compound  symmetry  method  result
C7H12N4O5  P21  r²SCAN+rVV10 shifted to the HSE06 gap  refractive index at 589 nm (at 5° from c) 1.60; refractive index at 589 nm (along b) 1.61; refractive index at 589 nm (nearly perpendicular to the bc plane) 1.83
Sn2Mg2La  P4/mmm  r2SCAN  electrons per atom (filled shells, La 5d) 2.3; band centre from the Fermi level (filled shells, La 5d) -1.97 eV; electrons per atom (filled shells, La 4f) 0.2; band centre from the Fermi level (filled shells, La 4f) -1.19 eV; electrons per atom (filled shells, Sn 5s) 1.5; band centre from the Fermi level (filled shells, Sn 5s) -7.65 eV
ZnBeTe2  Pmc21  r²SCAN + spin-orbit coupling  valence spin splitting 0.00 meV; valence spin splitting coefficient α 0.15 eV Å; conduction spin splitting 0.00 meV; conduction spin splitting coefficient α 0.24 eV Å
Cs5InCl6  C2/m  r²SCAN+rVV10  distance to the next valence band 1.28 eV
Sn2AuSb  R3m  r²SCAN+rVV10  states at the Fermi level per eV per atom of its element (Au 5d) 0.099; states at the Fermi level per eV per atom of its element (Sn 5s) 0.11; states at the Fermi level per eV per atom of its element (Sn 5p) 0.49; states at the Fermi level per eV per atom of its element (Sb 5s) 0.053; states at the Fermi level per eV per atom of its element (Sb 5p) 0.42
PdZnCs2F6  Fm-3m  r2SCAN  mean electron effective mass 2.70 m_e
CrTiP  P-62m  r2SCAN  quadrupole coupling size (Cr) 10.8 MHz; highest NQR line (Cr) 5.43 MHz
CH3EuO7S  P43  r²SCAN+rVV10  energy above hull 43 meV/atom; cohesive energy 4.77 eV/atom; density 3.78 g/cm³
CaCuSi  Imm2  r2SCAN  states at the Fermi level per eV per atom of its element (Ca 3d) 0.26; states at the Fermi level per eV per atom of its element (Cu 3d) 0.12; states at the Fermi level per eV per atom of its element (Si 3p) 0.49
Al4In3ZnBa2  P-4m2  r2SCAN  electrons per atom (filled shells, In 5p) 2.5; band centre from the Fermi level (filled shells, In 5p) -2.78 eV; electrons per atom (filled shells, Al 3p) 2.4; band centre from the Fermi level (filled shells, Al 3p) -2.74 eV
Zr3TeBr7  P3m1  r²SCAN+rVV10  sizes of spin moments (with spin-orbit coupling, Zr) 0.54 μB
NpHgTl2Br6  R3  r²SCAN+U  sizes of spin moments (with spin-orbit coupling, Np) 2.84 μB; net spin moment (with spin-orbit coupling) 2.88 μB per formula unit
Yb2Tl  Pnma  r2SCAN  elastic constant (C11) 42.7 GPa; elastic constant (C12) 28.4 GPa; elastic constant (C13) 20.1 GPa; elastic constant (C22) 70.6 GPa; elastic constant (C23) 29.1 GPa; elastic constant (C33) 71.6 GPa
ZrCuTlTeS2  Cmcm  r²SCAN+rVV10  formation energy -1.0 eV/atom
PtNiFe  Amm2  r2SCAN  states at Fermi level with spin-orbit coupling 0.60 per eV per atom; cohesive energy with spin-orbit coupling 5.00 eV/atom
Ca2Ba2Sb2F  I4/mmm  r²SCAN+rVV10  interband ε2 (0.5 eV) 1.6; interband ε2 (0.75 eV) 0.97; interband ε2 (1 eV) 3.4; interband ε2 (1.25 eV) 3.6; interband ε2 (1.5 eV) 4.8; interband ε2 (2 eV) 3.8
Fe3Tl6Br14  P1  r²SCAN+U+rVV10  formation energy -0.8 eV/atom
ordered Ba1.5Sr0.5CaWO6  P1  r2SCAN  density 6.48 g/cm³
gadolinium dichloride (GdCl2)  R3m  HSE06  calculated band gap 1.2 eV
γ-uranium trioxide  I41/amd  r2SCAN  distance to the next valence band 0.00 eV
Cu3DyPb2Sr2O8  P4/mmm  r²SCAN shifted to the HSE06 gap  refractive index at 589 nm (across c) 2.81; refractive index at 589 nm (along c) 2.50
KAgF3  Pnma  r²SCAN shifted to the HSE06 gap  calculated onset above band gap 0.22 eV; onset of direct absorption at 10 per μm 2.66 eV; direct absorption at 589 nm 0.012 per μm; efficiency of an ideal solar cell 0.5 μm thick by direct absorption 15.4 %
CrGaMgS4  Imma  r2SCAN  elastic constant (C11) 143 GPa; elastic constant (C12) 38.9 GPa; elastic constant (C13) 71.7 GPa; elastic constant (C22) 144 GPa; elastic constant (C23) 70.0 GPa; elastic constant (C33) 116 GPa
NbBr2F2  Immm  r²SCAN+rVV10 shifted to the HSE06 gap  refractive index at 589 nm (along a) 2.62; refractive index at 589 nm (along b) 1.88; refractive index at 589 nm (along c) 2.12